Computed values

[DFT-r2SCAN] heptachromium tricarbide (#62): nearest neighbours (Cr–C) = 1.97 Å